Calculated properties

formula & symmetry & case & method & electron effective mass [electron masses] \\
\hline
C8Si5Zr3 & P-4 & +0.5% (100) biaxial strain & MS2 & 0.51 \\